With Stillinger-Weber (force field), we obtain for Hg4SeS3 in Cm a shear modulus (Hill average) of 22.70 GPa, a Young's modulus (Hill average) of 60.89 GPa, an energy of mixing from HgSe and HgS in the P63mc structure of 3.749 meV/atom, a Poisson's ratio (Hill average) of 0.341, a longitudinal speed of sound in a polycrystal of 3.461 km/s and a transverse speed of sound in a polycrystal of 1.700 km/s.